Simulation summary

According to RPBE//rev-vdW-DF2, the reaction Cu(hfac)2* → Cu(hfac)* + hfac* on Al-terminated θ-CuAl2(001) precovered with 10.9 H per nm² (1.83 nm² cell, hfac: hexafluoroacetylacetonate) (remark: the saddle has no imaginary mode on a rigid slab; the surface itself rearranges; the layer rearranges into a higher form than its reference, and a lower one may exist) has a TS energy vs. gas-phase reactant of -0.94 eV and a difference in gas-referenced transition-state energy between the covered and clean surfaces (covered − clean) of 2.05 eV. According to rev-vdW-DF2, H₂* → 2 H* on aluminum/rhodium-terminated RhAl(110) precovered with 6.9 chlorine atoms per square nanometre (slab area 1.01 × 10⁻¹⁴ cm² per cell) (remark: this method missed its lab check on clean surfaces' barriers; any barrier to entering the layer is left out) has a TS energy vs. gas-phase reactant of -0.26 eV. At the RPBE//rev-vdW-DF2 level, the splitting of surface-bound H₂O into surface-bound OH and H on the ruthenium (101̄5) surface already carrying 1.8 ethylcyclopentadienyl ligands per square nanometer (slab area 1.69 × 10⁻¹⁴ cm² per cell) (remark: any barrier to entering the layer is left out) shows a TS energy vs. gas-phase reactant of 0.58 eV. According to optB88-vdW//rev-vdW-DF2, the dissociation of adsorbed SiH₂F₂ into adsorbed SiH₂F and F on Rh(100) (remark: the same calculation in rev-vdW-DF2 missed its lab check; the path may rise further; it probably has a faster way to split; only an estimate, as no saddle converged; a reactant or product has no intact minimum; further bonds break past the saddle) has a TS energy vs. gas-phase reactant of -0.28 eV. According to optB88-vdW//rev-vdW-DF2, the decomposition of surface-bound O₂ to 2 surface-bound oxygen atoms on Ir(211) already carrying 9.1 O per nm² (slab area 1.09 × 10⁻¹⁴ cm² per cell) (remark: the same calculation in rev-vdW-DF2 missed its lab check on clean surfaces' barriers; the layer has a lower arrangement that the search missed; the layer rearranges into a higher form than its reference, and a lower one may exist; the search may have missed a lower arrangement of the layer; any barrier to entering the layer is left out) has a TS energy vs. gas-phase reactant of -0.89 eV. According to optB88-vdW//rev-vdW-DF2, *CH₃CH₂I → *CH₃CHI + *H on Mo(110) predosed with oxygen to 10.7 atoms nm⁻² (slab area 1.12 × 10⁻¹⁴ cm² per cell) (remark: the same calculation in rev-vdW-DF2 missed its lab check on clean surfaces' barriers; the layer has a lower arrangement that the search missed; the layer rearranges into a higher form than its reference, and a lower one may exist; any barrier to entering the layer is left out; further bonds break past the saddle) has a TS energy vs. gas-phase reactant of 0.02 eV. According to optB88-vdW//rev-vdW-DF2, MoI₄(a) → MoI₃(a) + I(a) on Si-terminated t-MoSi₂(112) predosed to a coverage of 7.3 H atoms/nm² (slab area 1.24 × 10⁻¹⁴ cm² per cell) (remark: the same calculation in rev-vdW-DF2 missed its lab check on clean surfaces' barriers; the surface itself rearranges; the layer rearranges into a higher form than its reference, and a lower one may exist) has a TS energy vs. gas-phase reactant of -1.88 eV. According to r2SCAN+rVV10//rev-vdW-DF2, the reaction Ni(CH2CHCH2)(Cp)* → Ni(Cp)* + CH2CHCH2* on Ni-terminated δ-Ni2Si(100) (axes b < a < c) precovered with 7.6 H per nm² (slab area 1.05 × 10⁻¹⁴ cm² per cell) (remark: the same calculation in rev-vdW-DF2 missed its lab check on clean surfaces' barriers; the layer rearranges into a higher form than its reference, and a lower one may exist; close to its periodic image, so may depend on the cell's size; a lower path may have been missed; only an estimate, as no saddle converged) has a TS energy vs. gas-phase reactant of -1.58 eV. According to RPBE//rev-vdW-DF2, the reaction AlCl3* → AlCl2* + Cl* on Al/Ni-terminated NiAl(110) precovered with 3.7 (Cp) per nm² (1.64 nm² cell) (remark: the saddle has no imaginary mode on a rigid slab; any barrier to entering the layer is left out) has a TS energy vs. gas-phase reactant of 1.60 eV. At the r2SCAN+rVV10//rev-vdW-DF2 level, the reaction AlI3* → AlI2* + I* on Al-terminated Al3Ta(110) precovered with 7.2 Br per nm² (1.4 nm² cell) (remark: the same calculation in rev-vdW-DF2 missed its lab check on clean surfaces' barriers; the layer has a lower arrangement that the search missed; the surface itself rearranges; counts from the reactant's rearranged layer; may include a further rebuilding of the surface; any barrier to entering the layer is left out) shows a TS energy vs. gas-phase reactant of -0.45 eV. At the optB88-vdW//rev-vdW-DF2 level, *AlH(CH₃)₂ decomposition to *AlH(CH₃) + *CH₃ over the Al-terminated (110) facet of Al₃Ti already covered by 10.0 Cl adatoms per nm² (slab area 1.4 × 10⁻¹⁴ cm² per cell) (remark: the same calculation in rev-vdW-DF2 missed its lab check on clean surfaces' barriers; the layer has a lower arrangement that the search missed; the surface itself rearranges; may include a further rebuilding of the surface; any barrier to entering the layer is left out; only an estimate, as no saddle converged) shows a TS energy vs. gas-phase reactant of -0.51 eV. At the rev-vdW-DF2 level, the reaction CoCp2* → Co(cyclo[CCHCHCHCH])(Cp)* + H* on Co/Si-terminated CoSi(100) precovered with 3.8 I per nm² (1.56 nm² cell) (remark: this method missed its lab check on clean surfaces' barriers; the search may have missed a lower arrangement of the layer; any barrier to entering the layer is left out) shows a TS energy vs. gas-phase reactant of -1.91 eV. At the rev-vdW-DF2 level, H loss from SiH₂Cl₂* to give SiHCl₂* and H* on the Si-terminated (110) facet of Mo₃Si already carrying 8.9 Cl adatoms per nm² (slab area 1.35 × 10⁻¹⁴ cm² per cell) (remark: this method missed its lab check on clean surfaces' barriers; the barrier may be too low, as DFT didn't follow the whole path) shows a TS energy vs. gas-phase reactant of 1.63 eV. At the optB88-vdW//rev-vdW-DF2 level, the reaction Al(EtCp)(CH3)2* → Al(EtCp)(CH3)* + CH3* on Al/Ru-terminated RuAl(110) (remark: the same calculation in rev-vdW-DF2 missed its lab check; the top lies below the separated reactants or products) shows a TS energy vs. gas-phase reactant of -2.93 eV. At the RPBE//rev-vdW-DF2 level, the reaction SiH3N(CH3)2* → N(CH3)2* + SiH3* on Si-terminated CoSi2(111) precovered with 3.4 acac per nm² (1.49 nm² cell, acac: acetylacetonate) (remark: the layer has a lower arrangement that the search missed; the surface itself rearranges; counts from the reactant's rearranged layer; the top may be too high, as its layer is in a higher form than the reactant's) shows a TS energy vs. gas-phase reactant of 3.83 eV. According to r2SCAN+rVV10//rev-vdW-DF2, the reaction SiCl4* → SiCl3* + Cl* on Si-terminated TaSi2(10-12) precovered with 7.9 Cl per nm² (1.53 nm² cell) (remark: the same calculation in rev-vdW-DF2 missed its lab check on clean surfaces' barriers; the layer has a lower arrangement that the search missed; the barrier may be too high, as the path starts above the reactants' lowest state; the surface itself rearranges; counts from the reactant's rearranged layer; the top may be too high, as its layer is in a higher form than the reactant's; may include a further rebuilding of the surface; DFT didn't follow the whole path) has a TS energy vs. gas-phase reactant of 2.11 eV and a difference in gas-referenced transition-state energy between the covered and clean surfaces (covered − clean) of 1.96 eV. At the rev-vdW-DF2 level, the reaction Ni(Me-amd)2* → Ni(CH3NC(CH3)NCH2)(Me-amd)* + H* on Ni/Si-terminated NiSi(111) precovered with 2.6 N(CH3)2 per nm² (1.54 nm² cell, Me-amd: N,N'-dimethylacetamidinate) (remark: this method missed its lab check on clean surfaces' barriers; the surface itself rearranges; the layer rearranges into a higher form than its reference, and a lower one may exist; only an estimate, as no saddle converged) shows a TS energy vs. gas-phase reactant of -1.72 eV and a difference in gas-referenced transition-state energy between the covered and clean surfaces (covered − clean) of 1.75 eV. According to RPBE//rev-vdW-DF2, the reaction SiH2I2* → SiH2I* + I* on Si-terminated C54-TiSi2(111) precovered with 5.9 I per nm² (1.36 nm² cell) (remark: the layer has a lower arrangement that the search missed; the surface itself rearranges) has a TS energy vs. gas-phase reactant of 2.62 eV. According to rev-vdW-DF2, cleavage of WOCl₄* into WCl₄* + O* on a tetragonal WSi₂(112) slab terminated by Si and pre-covered by 4.8 CH₃ per nm² (slab area 1.24 × 10⁻¹⁴ cm² per cell) (remark: this method missed its lab check on clean surfaces' barriers) has a TS energy vs. gas-phase reactant of 0.65 eV. According to RPBE//rev-vdW-DF2, the reaction SiH3N(CH3)2* → N(CH3)2* + SiH3* on Si-terminated IrSi(011) (axes b < a < c) precovered with 3.8 N(CH3)2 per nm² (1.57 nm² cell) (remark: the layer rearranges into a higher form than its reference, and a lower one may exist; any barrier to entering the layer is left out; only an estimate, as no saddle converged) has a TS energy vs. gas-phase reactant of 1.89 eV. According to rev-vdW-DF2, Cl loss from SiH₃Cl* to give SiH₃* and Cl* on the Si-terminated (101̄2) facet of NbSi₂ already carrying 16.3 F adatoms per nm² (slab area 1.53 × 10⁻¹⁴ cm² per cell) (remark: this method missed its lab check on clean surfaces' barriers; the layer has a lower arrangement that the search missed; the barrier may be too high, as the path starts above the reactants' lowest state; the saddle has no imaginary mode on a rigid slab; the surface itself rearranges; the layer rearranges into a higher form than its reference, and a lower one may exist; may include a further rebuilding of the surface) has a TS energy vs. gas-phase reactant of 3.14 eV.